Computed values

Calculations on Ag₃TaS₂Te₂ in C2 (on the lattice of Ag3BiS2Te2) with DFT-r2SCAN yield a minimum optical phonon frequency ω_min at the Γ point (imaginary modes negative) of 29.71 cm⁻¹. Calculations on AgHg₂GaTe₄ in I-42m (+2.4% biaxial strain in the (001) plane) with DFT-r2SCAN yield a minimum optical phonon frequency ω_min at the Γ point (imaginary modes negative) of 23.13 cm⁻¹. Calculations on NbN in Pm-3m (on the lattice of NbO) with DFT (LDA) yield a minimum optical phonon frequency ω_min at the Γ point (imaginary modes negative) of 174.2 cm⁻¹. With DFT-PBEsol, we obtain for KAsF₆ in R-3 (on the lattice of KPF6) a minimum optical phonon frequency ω_min at the Γ point (imaginary modes negative) of 56.16 cm⁻¹, a one-third of the trace of the high-frequency dielectric tensor of 2.068, an orientationally averaged refractive index in the long-wavelength limit of 1.438 and a ne − no of 0.015. Calculations on Pb2BiNbO6 in P4/mmm with MACE-MPA-0 (machine-learned potential) yield a minimum optical phonon frequency ω_min at the Γ point (imaginary modes negative) of -265.3 cm⁻¹. Calculations on Pd₂AgSn in P4/mmm with PET-OMat-S (machine-learned potential) yield a minimum optical phonon frequency ω_min at the Γ point (imaginary modes negative) of 92.88 cm⁻¹. Calculations on RbAgBr2 in R-3m (on the lattice of RbKBr2) with DFT-r2SCAN yield a minimum optical phonon frequency ω_min at the Γ point (imaginary modes negative) of -39.39 cm⁻¹, a one-third of the trace of the high-frequency dielectric tensor of 3.028 and an orientationally averaged refractive index in the long-wavelength limit of 1.740. Calculations on Na₃Cd₂Cl₇ in I4/mmm with vdW-DF-C09 yield a minimum optical phonon frequency ω_min at the Γ point (imaginary modes negative) of -61.21 cm⁻¹. As measured, BaTiO3 (Amm2) has a refractive index of 2.395 (orthorhombic, at 589 nm, least principal value). As measured, BaTiO3 (P4mm) has an electronic permittivity of 5.8 (from n squared). With DFT-r2SCAN, we obtain for orthorhombic perovskite BaTiO₃ a minimum optical phonon frequency ω_min at the Γ point (imaginary modes negative) of -74.12 cm⁻¹, a one-third of the trace of the high-frequency dielectric tensor of 5.295 and an orientationally averaged refractive index in the long-wavelength limit of 2.301. Calculations on Mo₃Co₃Al₂ in R32 (at 12 GPa) with DFT-r2SCAN yield a minimum optical phonon frequency ω_min at the Γ point (imaginary modes negative) of 86.30 cm⁻¹. With PET-OMat-S (machine-learned potential), we obtain for Ca₄Fe in Pm-3m (on the lattice of Ca4Pt) a minimum optical phonon frequency ω_min at the Γ point (imaginary modes negative) of 75.08 cm⁻¹. With DFT-PBEsol, we obtain for Cd₂SeTe in I-42d (at 1 GPa) a minimum optical phonon frequency ω_min at the Γ point (imaginary modes negative) of 34.01 cm⁻¹. With PET-OMat-S (machine-learned potential), we obtain for MnAl in Cmcm a minimum optical phonon frequency ω_min at the Γ point (imaginary modes negative) of 79.95 cm⁻¹. Calculations on Ba2Zn2GeSn in P-6m2 with MACE-MPA-0 (machine-learned potential) yield a minimum optical phonon frequency ω_min at the Γ point (imaginary modes negative) of 58.79 cm⁻¹. With SevenNet-0 (machine-learned potential), we obtain for Hf₆PtAl₂ in P-62m a minimum optical phonon frequency ω_min at the Γ point (imaginary modes negative) of 48.69 cm⁻¹. With DFT-PBEsol, we obtain for MgTe in R3m (-1% biaxial strain in the (0001) plane) a minimum optical phonon frequency ω_min at the Γ point (imaginary modes negative) of 32.08 cm⁻¹, an average κL at 300 K of 7.071 W m⁻¹ K⁻¹, a basal-plane (⊥ c) lattice thermal conductivity at T = 300 K of 6.971 W m⁻¹ K⁻¹, a κL along the c axis at 300 K of 7.271 W m⁻¹ K⁻¹ and a mean phonon thermal conductivity κph at 300 K, excluding phonon-isotope scattering of 7.258 W m⁻¹ K⁻¹.